First-principles data

- Rb4LiI5 in R-3m: DFT (PBEsol) formation energy -1.56 eV per atom
- K4Na2AsSb in P-6m2: HSE06 hybrid DFT density 2.350 g/cm³, mean distance to the nearest neighbour 3.330 Å, lattice constant a 5.491 Å, lattice constant c 10.80 Å, mean distance from the Sb site to its 3 nearest neighbours 3.170 Å
- Ba1 Fe2 S6 Sr1 in #225: WC density of states within about 0.2 eV of the Fermi level 0.792 states/eV per atom, spin polarisation near the Fermi level -37.06 %, largest spin moment on one atom 2.539 μB
- Cd2 Cs2 S1 Se2 in #12, on the lattice of Rb2Cd2SSe2: r2SCAN meta-GGA lowest optical phonon at the zone centre (negative if imaginary) 35.42 cm⁻¹, mean electronic relative permittivity 4.813, long-wavelength refractive index (mean over directions) 2.194
- Ag2 Mg4 Pd1 in #166: r2SCAN+SOC formation energy -0.30 eV per atom
- C6 Ge1 Si3 in #8: GFN1-xTB (tight binding) (remark: doubtful: it relaxed to a cell whose proportions differ from the given one's by over 8%) elastic Debye temperature 754.6 K
- Pt2 Si1 in #225: vdW-DF3-opt1 density of states within about 0.2 eV of the Fermi level 0.573 states/eV per atom, mean Fermi velocity 5.107 10⁵ m/s
- Ag1 Rh1 S2 in #164: SG4 elastic constant C44 3.49 GPa, Poisson's ratio (Hill average) 0.446